Calculated properties

crystal  symmetry  method  remark  result
Ra2BiPaO6  R-3  r2SCAN  -  enthalpy of formation -2.9 eV per atom
chalcopyrite MgSnAs2  I-42d  PBE  -  mean atomic volume 29 Å^3/atom
Sm4O4Se3  Amm2  PBE  4f moments left out  magnetic moment 0.0 Bohr magnetons per atom
Cr₃VN  P4/mmm  r2SCAN  -  theoretical density 6.39 g/cm3; signed distance to the hull of all other phases (positive above) 78 meV/atom; cohesive energy Ec 4.45 eV per atom; Fermi-level density of states 0.29 per eV per atom
CsN₅ (caesium pentazolate)  I4cm  r2SCAN  -  theoretical density 3.15 g/cm3; signed distance to the hull of all other phases (positive above) 120 meV/atom; cohesive energy Ec 4.11 eV per atom
Au₂BaSi₂  I4/mmm  r2SCAN  -  mean atomic volume 22 Å^3/atom
K₅As₄  C2/m  r²SCAN+rVV10  -  computed Eg 0.0 eV
NaMo₂O₁₃P₃  P1̄  r²SCAN+U  -  enthalpy of formation -2.3 eV per atom
CdCu₂Cl₄  I4̄  HSE06  -  computed minimum vertical gap between the valence and conduction bands 2.48 eV
NaOH  P4mm  HSE06  -  computed minimum vertical gap between the valence and conduction bands 4.98 eV
Tl2MnFeS4  C2  r2SCAN  the magnetic order is undecided  magnetic moment 0.0 Bohr magnetons per atom
Sc2CrFeSi2  P21/m  r2SCAN  -  largest site-resolved magnetic moment 3.00 μB; Js 0.00 T; magnitude of the spin polarisation P at the Fermi energy 0.0 %; energetic preference for ferromagnetism over the lowest-lying alternative ordering -164 meV per magnetic atom
ScSr₄SbS₄  I4/m  vdW-DF3-opt2  -  theoretical density 4.01 g/cm3; signed distance to the hull of all other phases (positive above) 114 meV/atom
LaNa₃I₃Br₃  P2₁/c  r²SCAN+rVV10  -  computed Eg 2.7 eV
TcCdBr₆  P312  r²SCAN+rVV10  -  theoretical density 4.81 g/cm3; signed distance to the hull of all other phases (positive above) -4 meV/atom; cohesive energy Ec 2.86 eV per atom
Al₂Pa  P6₃/mmc  r2SCAN  -  mean atomic volume 20 Å^3/atom